{"formula": "rhombohedral NbNi", "sg": "No. 166", "xc": "r2SCAN", "formation energy [eV/atom]": -0.20, "measured": "NbNi (phase not stated): formation enthalpy = -45.2 kJ/mol"}
{"formula": "tetragonal K4LiIrSn9", "sg": "No. 107", "xc": "PBEsol", "formation energy [eV/atom]": -0.24}
{"formula": "rhombohedral CaPm30PtN30", "sg": "No. 148", "xc": "r2SCAN", "formation energy [eV/atom]": -1.62}
{"formula": "hexagonal Nb4CN3", "sg": "No. 187", "xc": "r2SCAN", "formation energy [eV/atom]": -1.07}
{"formula": "hexagonal Li2AgCdC8", "sg": "No. 187", "xc": "r2SCAN", "formation energy [eV/atom]": 0.01}
{"formula": "PaIrSi", "sg": "F-43m", "xc": "r2SCAN", "formation energy [eV/atom]": -0.70}
{"formula": "rhombohedral Ni12In10SnBi3", "sg": "No. 160", "xc": "r2SCAN", "formation energy [eV/atom]": -0.16}
{"formula": "Ta3Ga2C2", "sg": "P63/mmc", "xc": "r2SCAN", "formation energy [eV/atom]": -0.54}
{"formula": "Co2TaTe2", "sg": "P21/m", "xc": "r2SCAN", "formation energy [eV/atom]": -0.24}
{"formula": "tetragonal MgSc2HfTe6", "sg": "No. 141", "xc": "r2SCAN+rVV10", "formation energy [eV/atom]": -1.18}
{"formula": "cubic BaPtAl", "sg": "No. 198", "xc": "r2SCAN", "formation energy [eV/atom]": -0.92}
{"formula": "HfCoH2", "sg": "Pnma", "xc": "r2SCAN", "formation energy [eV/atom]": -0.37}